Calculated properties

At the r2SCAN+rVV10 level, one Se atom on free-standing graphene with a 21.8° tilt boundary of pentagons and heptagons (at the transition state for passing through) (remark: bonds of the sheet break open) shows a distance from the sheet's mid-plane of 0.05 Å, a Bader charge of Se of 0.88 e, a magnetic moment in the PAW sphere of Se of 0.00 μB, a shortest distance from the guest Se to the sheet's C of 1.86 Å, a largest displacement of an atom of the sheet of 2.12 Å and a deformation energy of the sheet of 12.01 eV. According to r2SCAN+rVV10, one Pb atom on suspended single-layer 1H-MoTe2 with two vertically aligned Te vacancies, one per face (at the transition state for passing through) has a distance from the sheet's mid-plane of 1.79 Å, a Bader charge of Pb of 0.00 e, a Hirshfeld moment of Pb of 0.05 μB, a net spin moment of 0.0 μB, a shortest Pb-Mo distance of 2.78 Å and a deformation energy of the sheet of 2.06 eV. According to r2SCAN+rVV10, one S atom on free-standing graphene with a Stone-Thrower-Wales defect (at the transition state for passing through) (remark: bonds of the sheet break open; the atom heals the defect) has a distance from the sheet's mid-plane of 1.37 Å, a Bader charge of S of 0.39 e, a magnetic moment in the PAW sphere of S of 0.03 μB, a shortest distance from the guest S to the sheet's C of 1.72 Å, a largest displacement of an atom of the sheet of 2.30 Å and a deformation energy of the sheet of 7.84 eV. According to r2SCAN+rVV10, single C atom on free-standing 1L h-BN with a four-atom vacancy of one B plus its three first neighbours (where it lands) (remark: bonds of the sheet break open) has a distance from the sheet's mid-plane of 0.12 Å, a Bader charge of C of -1.48 e, a magnetic moment in the PAW sphere of C of 0.82 μB, a shortest distance from the guest C to the sheet's B of 1.49 Å, a largest displacement of an atom of the sheet of 0.34 Å and a net spin moment of 2 μB. At the r2SCAN+rVV10 level, one Ag atom on free-standing pristine monolayer 1H-WSe2, at 4% biaxial tension (at the transition state for passing through) shows a distance from the sheet's mid-plane of 2.32 Å, a Bader charge of Ag of 0.28 e, a Hirshfeld moment of Ag of 0.00 μB, a net spin moment of 1 μB, a shortest Ag-Se distance of 2.44 Å and a shortest Ag-W distance of 2.79 Å.